At the DFT-PBEsol level, MgV2P2O10 [C2/m, #12] (-1% [010] uniaxial strain) shows a volume per atom of 12 Å³ per atom.

At the mTASK level, TiMnCoGa [F-43m, #216] (-2.4% biaxial strain parallel to (001), zero out-of-plane strain) shows a D(E) averaged from about 0.2 eV below to about 0.2 eV above E_F of 0.462 states/eV per atom, a mean Fermi velocity ⟨v_F⟩ of 3.164 10⁵ m/s, a spin polarisation of the electronic states near the Fermi level of -12.28 % and a maximum site-projected spin moment of 3.825 μB.

At the r2SCAN+rVV10 level, Ga3B4N4P3 [R3m, #160] (under 1.5 GPa) shows a volume per atom of 11 Å³ per atom.

At the SOGGA level, Fe2Co2Pd3 [R3m, #160] shows a theoretical band gap E_g of 0.0 eV.